Computed values

C (Fd-3m), Ir on C's site, charge 0, spin 1/2, about C3v symmetry by DD-PBE0 on HSE06 geometries -> summed spin population Σρ(C) 0.71 electrons, summed spin population Σρ(Ir) 0.29 electrons
4H-silicon carbide (P6_3mc), fluorine interstitial adjacent to a sulfur atom occupying a carbon lattice site, 4H polytype, charge 0, spin 1/2, on the hexagonal site of C, about Cs symmetry by DD-PBE0 on HSE06 geometries (remark: probably depends on the cell's size; a mean over unlike nuclei or directions) -> summed spin population Σρ(C) 0.26 electrons, summed spin population Σρ(F) 0.00 electrons, summed spin population Σρ(S) 0.02 electrons, summed spin population Σρ(Si) 0.71 electrons
HfO2 (Pca21), C on O's site next to N on O's site, charge 0, spin 1/2, on the O site with 4 Hf at a mean 2.18 Å and the O site with 4 Hf at a mean 2.18 Å, about C1 symmetry by r2SCAN on HSE06 geometries (remark: the electron may be partly the host's own) -> summed spin population Σρ(C) 0.55 electrons, summed spin population Σρ(Hf) 0.16 electrons, summed spin population Σρ(N) 0.15 electrons, summed spin population Σρ(O) 0.14 electrons